| formula | space group | case | method | ΔHf [eV/atom] | lab value |
|---|---|---|---|---|---|
| Zn4S4HCl | Pmn2_1 | - | HSE06+D3 | -0.90 | - |
| CaC2-II | C2/c | - | PBE0 | -0.03 | CaC2 (C11, I4/mmm): formation enthalpy = -59.8 kJ/mol (298 K) |
| CuCaSrO2I2 | P4nc | - | optB88-vdW | -1.91 | - |
| Pt5Fe3Si | P4/mmm | - | DFT-r2SCAN | -0.46 | - |
| AuAl7F24 | P-1 | no spin | r²SCAN0 | -3.57 | - |
| TiClF3 | I4_1/a | - | DFT-r2SCAN | -3.17 | - |
| CuSiO3 | P-62m | - | r²SCAN+U+rVV10 | -2.12 | - |
| Na3Si2B6 | P-3m1 | - | DFT-r2SCAN | -0.11 | - |
| ThBaAs2 | R-3m | - | DFT-HSE06 | -1.53 | - |
| Co3Mg | Cmcm | - | DFT-r2SCAN | 0.23 | - |
| Ir2SnTe | P-6m2 | - | DFT-r2SCAN | -0.11 | - |
| PdO2 | Pbcn | - | DFT-r2SCAN | -0.43 | - |
| BaGeSiO5 | P2_1/c | - | DFT-HSE06 | -2.58 | - |
| Ba6Ge14OsSi9O54 | Pm | - | DFT-r2SCAN | -2.41 | - |
| NbKO2 | P6_3/mmc | - | r²SCAN+rVV10 | -2.39 | - |
| L21 AlNbCo2 | - | - | DFT-r2SCAN | -0.46 | - |